First-principles data

Task: estimate the r2SCAN+rVV10 result for magnesium-doped zinc blende ZnO, 8.33 at.% on the cation sublattice (zero stress, one Zn44Mg4O48 special quasirandom structure (SQS)).
Answer: effective coordination of Zn atoms 4.0, mean bond distance of Zn to its bonded neighbours 1.967 angstrom, effective coordination of Mg atoms 4.0, mean bond distance of Mg to its bonded neighbours 1.956 angstrom, effective coordination of O atoms 4.0 and mean bond distance of O to its bonded neighbours 1.966 angstrom

Task: estimate the r2SCAN+rVV10 result for wurtzite ZnO with 41.7% Cd on the cation sublattice (zero stress, one Zn28Cd20O48 special quasirandom structure (SQS)).
Answer: effective coordination of Zn atoms 4.0, mean bond distance of Zn to its bonded neighbours 1.977 angstrom, effective coordination of Cd atoms 4.0, mean bond distance of Cd to its bonded neighbours 2.178 angstrom, effective coordination of O atoms 3.7 and mean bond distance of O to its bonded neighbours 2.036 angstrom

Task: estimate the r2SCAN+rVV10 result for wurtzite ZnO with 16.7% Mg on the cation sublattice ((0001) film, in-plane biaxial strain 0%, a single quasi-random Zn40Mg8O48 configuration).
Answer: effective coordination of Zn atoms 4.0, mean bond distance of Zn to its bonded neighbours 1.969 angstrom, effective coordination of Mg atoms 4.0, mean bond distance of Mg to its bonded neighbours 1.959 angstrom, effective coordination of O atoms 4.0 and mean bond distance of O to its bonded neighbours 1.967 angstrom

Task: estimate the r2SCAN+rVV10 result for magnesium-doped zinc blende ZnO, 50 at.% on the cation sublattice (zero stress, one Zn24Mg24O48 special quasirandom structure (SQS)).
Answer: effective coordination of Zn atoms 4.0, mean bond distance of Zn to its bonded neighbours 1.973 angstrom, effective coordination of Mg atoms 4.0, mean bond distance of Mg to its bonded neighbours 1.962 angstrom, effective coordination of O atoms 4.0 and mean bond distance of O to its bonded neighbours 1.967 angstrom

Task: estimate the r2SCAN+rVV10 result for wurtzite ZnO with 33.3% Mg on the cation sublattice ((0001) film, in-plane biaxial strain +2%, a single quasi-random Zn32Mg16O48 configuration).
Answer: effective coordination of Zn atoms 4.0, mean bond distance of Zn to its bonded neighbours 1.984 angstrom, effective coordination of Mg atoms 4.0, mean bond distance of Mg to its bonded neighbours 1.976 angstrom, effective coordination of O atoms 4.0 and mean bond distance of O to its bonded neighbours 1.981 angstrom

Q: What does r2SCAN+rVV10 give for Zn and Hf co-doped wurtzite Al0.75Sc0.25N (8.33% and 8.33% of cation sites, respectively) (zero stress, one Al28Sc12Hf4Zn4N48 special quasirandom structure (SQS))?
A: The effective coordination of Zn atoms is 3.9, the mean bond distance of Zn to its bonded neighbours is 2.050 angstrom, the effective coordination of N atoms is 3.8 and the mean bond distance of N to its bonded neighbours is 1.954 angstrom.

Q: What does r2SCAN+rVV10 give for Na and Y co-doped wurtzite ZnO (4.17% and 4.17% of cation sites, respectively) (zero stress, one Zn44Na2Y2O48 special quasirandom structure (SQS))?
A: The effective coordination of Zn atoms is 4.0, the mean bond distance of Zn to its bonded neighbours is 1.969 angstrom, the effective coordination of Na atoms is 4.0, the mean bond distance of Na to its bonded neighbours is 2.208 angstrom, the effective coordination of Y atoms is 4.0 and the mean bond distance of Y to its bonded neighbours is 2.142 angstrom.

Q: What does r2SCAN+rVV10 give for w-Zn0.67Mg0.33O with 2.08% Sn and 2.08% compensating vacancies on the cation sublattice (zero stress, one Zn30Mg16SnO48 special quasirandom structure (SQS))?
A: The effective coordination of Zn atoms is 4.0, the mean bond distance of Zn to its bonded neighbours is 1.971 angstrom, the effective coordination of Mg atoms is 3.9, the mean bond distance of Mg to its bonded neighbours is 1.960 angstrom, the effective coordination of Sn atoms is 4.9 and the mean bond distance of Sn to its bonded neighbours is 2.030 angstrom.

Task: estimate the r2SCAN+rVV10 result for Zn-doped m-HfO2 (P21/c), 9.38 cat% Zn, with 4.69% compensating O vacancies (zero stress, one Hf29Zn3O61 special quasirandom structure (SQS)).
Answer: effective coordination of Zn atoms 5.3, mean bond distance of Zn to its bonded neighbours 2.098 angstrom, effective coordination of Hf atoms 6.5, mean bond distance of Hf to its bonded neighbours 2.115 angstrom, effective coordination of O atoms 3.4 and mean bond distance of O to its bonded neighbours 2.116 angstrom

Task: estimate the r2SCAN+rVV10 result for (Zn, F) co-doped anatase TiO2 (1 Zn_Ti + 2 F_O in 8 f.u.) (stress-free P-42m cell, most stable atomic arrangement found) (remark: not checked against measurements).
Answer: Zn-site ECoN 5.5, maximum deviation of zinc from its ideal crystallographic position 0.00 angstrom, maximum deviation of oxygen from its ideal crystallographic position 0.12 angstrom and maximum deviation of fluorine from its ideal crystallographic position 0.24 angstrom

Task: estimate the r2SCAN+rVV10 result for layered hexagonal (held flat) ZnO with Li on 8.33% of the cation sites and In on 8.33% of the cation sites (stress-free, one quasi-random Zn40Li4In4O48 cell).
Answer: effective coordination of Zn atoms 4.3, mean bond distance of Zn to its bonded neighbours 2.021 angstrom, effective coordination of Li atoms 4.1, mean bond distance of Li to its bonded neighbours 2.045 angstrom, effective coordination of In atoms 4.8 and mean bond distance of In to its bonded neighbours 2.095 angstrom

Q: What does r2SCAN+rVV10 give for Zn and Ti co-doped wurtzite Al0.67Sc0.33N (4.17% and 4.17% of cation sites, respectively) (zero stress, one Al28Sc16Ti2Zn2N48 special quasirandom structure (SQS))?
A: The effective coordination of Zn atoms is 3.9, the mean bond distance of Zn to its bonded neighbours is 2.036 angstrom, the effective coordination of N atoms is 3.8 and the mean bond distance of N to its bonded neighbours is 1.952 angstrom.